Simulation summary

compound; case; method; remark; result
Al adatom at a close-packed step edge on Al(100); -; transition-state theory on RPBE with r2SCAN+rVV10's prefactor; the same calculation in r2SCAN+rVV10 missed its lab check on barriers; "adatom jump rate per path on the terrace at 25 °C 13000 s⁻¹; adatom jump rate per path on the terrace at 100 °C 740000 s⁻¹; adatom jump rate per path on the terrace at 250 °C 7.8e+07 s⁻¹; adatom jump rate per path on the terrace at 400 °C 1e+09 s⁻¹"
bare NiSi(010), in the setting Pnma, whose b is the shortest axis; O atom (bonded to C, and to Si of the surface) of intact adsorbed CF3COOH, coverage 0.89 per nm²; r2SCAN+rVV10; "the thin slab distorts; the surface is metastable, as it has a lower form; at best metastable, as a reacted form is lower"; "O–C bond length 1.38 Å; O(adsorbate)-Si(surface) bond distance 1.69 Å; height above the topmost non-hydrogen atom of the adsorbate-free surface 1.5 Å"